[r2SCAN ΔSCF on r2SCAN+rVV10 geometries] fluorinated monoclinic HfO2(001), with 7.6 bridging F per nm², surface O atom (bonded to 2 Hf, and to Ti of the adsorbate; 0.2 Å below the adsorbate-free surface's top heavy atom) beside intact adsorbed TiCl4, coverage 0.95 per nm² (remark: its lab check passed, but had no case like this; one of several forms of this termination; the surface is metastable, as it has a lower form): O 1s core-level binding energy (CLBE, from the surface's pre-adsorption vacuum level, aligned to one measured peak) = 536.64 eV, O 1s core-level shift with respect to the substrate line = 0.20 eV, O 1s BE shift from the substrate line (initial-state part only) = 0.21 eV, O 1s final-state shift vs. the substrate line = -0.01 eV